Computed values

cubic Au (space group Fm-3m), vacancy-trapped carbon, C adjacent to 5 Au; DFT-r2SCAN (remark: not checked against measurements); binding energy E_b between the vacancy and the C interstitial (zero-point vibrations omitted, positive if binding is favourable) 0.18 eV; vacancy trapping energy of interstitial carbon with zero-point correction (positive when trapping is favorable) 0.19 eV
ZrSi2 (space group Cmcm), C trapped at a vacancy of Si, the lowest of the inequivalent Si sites, C next to 2 Si; DFT-r2SCAN (remark: not checked against measurements); binding energy E_b between the vacancy and the C interstitial (zero-point vibrations omitted, positive if binding is favourable) 1.54 eV; vacancy trapping energy of interstitial carbon with zero-point correction (positive when trapping is favorable) 1.59 eV
Ti5Si3 (space group P63/mcm), C trapped at a vacancy of Si, C next to 6 Ti; PBEsol on rescaled r²SCAN geometries (remark: not checked against measurements); binding energy E_b between the vacancy and the C interstitial (zero-point vibrations omitted, positive if binding is favourable) 0.23 eV; vacancy trap binding energy for the carbon interstitial (attraction positive, r2SCAN ZPVE included) 0.23 eV
hexagonal VSi2 (vanadium silicide) (space group P6_222), bound C–vacancy pair, with the vacancy on the Si site,, C coordinated by 5 Si and 5 V; r²SCAN+rVV10 on rescaled r²SCAN geometries (remark: not checked against measurements); binding energy E_b between the vacancy and the C interstitial (zero-point vibrations omitted, positive if binding is favourable) 1.84 eV; vacancy trap binding energy for the carbon interstitial (attraction positive, r2SCAN ZPVE included) 1.90 eV